First-principles data

r2SCAN+rVV10 run on SiO2(101) (α-cristobalite, 4.9 single silanols/nm²), reaction O-SiH2(NHtBu)* + HCOOH → O-SiH2(O2CH)* + tBuNH2 (co-reactant's ligand exchange; following O-H* + SiH2(NHtBu)2 → O-SiH2(NHtBu)* + tBuNH2; the grafted Si is bonded to one O of the surface), 1.63 nm² cell (remark: the saddle covers only a later part of the step) finished: TS bond length of the new H-N bond = 1.05 Å, TS bond length of the new Si-O bond = 2.03 Å, saddle-point distance R(O···H) of the bond broken in the reaction = 1.71 Å, saddle-point distance R(Si···N) of the bond broken in the reaction = 1.88 Å
r2SCAN+rVV10 run on bare Co(0001) surface, reaction NH3 → NH2* + H* (dissociative adsorption), 0.84 nm² cell finished: transition-state interatomic distance of the H–N bond broken in the reaction = 1.43 Å, lower bound on ν‡ (imaginary mode, absolute value) = 1284 cm^-1
r2SCAN+rVV10 run on hydroxylated monoclinic ZrO2(001), with 7.5 bridging OH per nm², reaction O-H* + O-Ta(NMe2)4* → (O)2Ta(NMe2)3* + HNMe2 (later ligand exchange; following O-H* + Ta(NMe2)5 → O-Ta(NMe2)4* + HNMe2; the grafted Ta is bonded to two O of the surface), 1.07 nm² cell finished: TS bond length of the new H-N bond = 1.54 Å, saddle-point distance R(O···H) of the bond broken in the reaction = 1.07 Å, saddle-point distance R(Zr···N) of the bond broken in the reaction = 3.64 Å, saddle-point distance R(Ta···N) of the bond broken in the reaction = 2.17 Å
r2SCAN+rVV10 run on zinc-blende ZnS(110), with one H2S for each top Zn, a third of them split into SH and H, reaction S-H* + SiH3(NiPr2) → S-SiH3* + HNiPr2 (first ligand exchange), 1.22 nm² cell (remark: the reference surface relaxed to a lower form) finished: transition-state interatomic distance of the H–N bond made in the reaction = 1.69 Å, transition-state interatomic distance of the Si–S bond made in the reaction = 3.74 Å, transition-state interatomic distance of the S–H bond broken in the reaction = 1.46 Å, transition-state interatomic distance of the Si–N bond broken in the reaction = 1.77 Å, lower bound on ν‡ (imaginary mode, absolute value) = 129 cm^-1
r2SCAN+rVV10 run on β-Si3N4(0001) surface with 6.0 NH2/nm² and 6.0 NH/nm², reaction N-Ti(NH2)(NMe2)2* + NH3 → N-Ti(NH2)2(NMe2)* + HNMe2 (co-reactant's ligand exchange; following N-H* + Ti(NMe2)4 → N-Ti(NMe2)3* + HNMe2 and then N-Ti(NMe2)3* + NH3 → N-Ti(NH2)(NMe2)2* + HNMe2; the grafted Ti is bonded to one NH of the surface), 1.50 nm² cell finished: TS bond length of the new H-N bond = 1.26 Å, TS bond length of the new Ti-N bond = 2.24 Å, saddle-point distance R(N···H) of the bond broken in the reaction = 1.31 Å, saddle-point distance R(Ti···N) of the bond broken in the reaction = 2.15 Å, imaginary wavenumber of the transition state (lower limit) = 1117 cm^-1
r2SCAN+rVV10 run on bare Rh(111) surface, reaction NH3 → NH2* + H* (dissociative adsorption), 0.99 nm² cell (remark: r2SCAN+rVV10's magnetism here may be an artefact) finished: transition-state interatomic distance of the H–N bond broken in the reaction = 1.43 Å, lower bound on ν‡ (imaginary mode, absolute value) = 1184 cm^-1